{"compound": "double perovskite LiLa2RuO6", "method": "HSE06", "calculated band gap [eV]": 2.55}
{"compound": "monoclinic BaIrO3", "space_group": "C2/m", "measured": "BaIrO3 (9R, C2/m): optical gap 0.15 eV (single crystal, approximate, gap opening below the 180 K magnetic transition)", "method": "r2SCAN", "calculated band gap [eV]": 0.00}
{"compound": "TlICl4", "space_group": "Fddd", "system": "(021) surface", "method": "r2SCAN", "surface energy [J/m²]": 0.06}
{"compound": "trigonal bismuth indium telluride BiInTe", "space_group": "P-3m1", "method": "HSE06", "formation energy [eV per atom]": -0.28}
{"compound": "ilmenite NaSbO3", "space_group": "R-3", "method": "Boltzmann equation in r²SCAN", "share of the lattice thermal conductivity that is tunnelling between modes at 300 K by the Boltzmann equation in r2SCAN [%]": 2.27, "ratio of the best direction's lattice thermal conductivity to the worst's at 300 K by the Boltzmann equation in r2SCAN": 3.82, "lattice thermal conductivity in its worst direction at 300 K by the Boltzmann equation in r2SCAN [W/(m K)]": 3.14, "mean width of the phonons, as a share of their frequency, at 300 K by the Boltzmann equation in r2SCAN [%]": 1.34, "mean lattice thermal conductivity in r2SCAN at 300 K [W/(m K)]": 9.04}
{"compound": "Al2GeTe", "space_group": "I-42d", "method": "r²SCAN+rVV10, quasi-harmonic to first order", "mean linear thermal expansion from 300 to 1000 K by r2SCAN [10⁻⁶/K]": 6.7, "thermal pressure coefficient at 300 K by r2SCAN [MPa/K]": 1.01, "mean Grüneisen parameter at 300 K by r2SCAN": 0.71, "mean linear thermal expansion at 300 K by r2SCAN [10⁻⁶/K]": 5.9, "thermal expansion along a at 300 K by r2SCAN [10⁻⁶/K]": 6.5, "thermal expansion along b at 300 K by r2SCAN [10⁻⁶/K]": 6.5}
{"compound": "hexagonal Ti5BSb3", "space_group": "P6_3/mcm", "method": "r2SCAN", "spin polarisation of the current, negative for the minority spin [%]": 0.00, "lowest plasma frequency of any direction [eV]": 2.09, "highest plasma frequency of any direction [eV]": 2.32, "resistivity times mean free path [10⁻¹⁶ Ω m²]": 31.9, "resistivity times mean free path, along the best axis [10⁻¹⁶ Ω m²]": 27.7, "resistivity times mean free path, along the worst axis [10⁻¹⁶ Ω m²]": 34.5}
{"compound": "wurtz-stannite Cu2ZnSiS4", "method": "time-dependent LDA", "main peak of electron energy loss by TDDFT [eV]": 19.4}